mBEEF predicts that a (001)-oriented slab of SrNi₂In₂ (~10 Å thick, indexed on the ordered crystal's axes, outermost In replaced by Sn) (remark: doubtful) has a DOS near EF (about ±0.2 eV) of 0.656 states/eV per atom.
DFT-HSE06 gives the (001) surface plane of NbPtGe in Pnma (slab thickness = 11.2 Å) a DOS near EF (about ±0.2 eV) of 0.450 states/eV per atom.
MS0 gives a (110) film of BaCa2Mg (about 12 Å thick (on the ordered crystal's own axes), with La for the outermost Ca) (remark: doubtful) a DOS near EF (about ±0.2 eV) of 1.172 states/eV per atom.
DFT-PBEsol predicts that Fe₅Si in Cmmm has a DOS near EF (about ±0.2 eV) of 0.831 states/eV per atom, a spin polarization ratio near the Fermi energy of 28.72 %, a VRH shear modulus G of 108.1 GPa, a Young's modulus (Voigt–Reuss–Hill average) of 280.7 GPa, a maximum local spin moment of 2.229 μ_B and a Poisson's ratio (Hill) of 0.299.
optPBE-vdW gives the (101) surface plane of Sr₄IrAu in P4/mmm (slab thickness = 16.9 Å) a DOS near EF (about ±0.2 eV) of 0.426 states/eV per atom.
DFT-r2SCAN gives the (110) surface plane of TaPt in Pmma (slab thickness = 8.7 Å) a DOS near EF (about ±0.2 eV) of 0.674 states/eV per atom.
DFT-PBEsol predicts that the (10-10) surface of Li3NdBi2 in P-3m1 (8.1 Å film) (remark: doubtful) has a DOS near EF (about ±0.2 eV) of 0.768 states/eV per atom and a spin polarization ratio near the Fermi energy of 72.73 %.
MS0 gives a (110)-oriented slab of YSc₂Cu (~8 Å thick, indexed on the ordered crystal's axes, outermost Sc replaced by Hf) a DOS near EF (about ±0.2 eV) of 1.042 states/eV per atom, a spin polarization ratio near the Fermi energy of -6.53 % and a maximum local spin moment of 0.245 μ_B.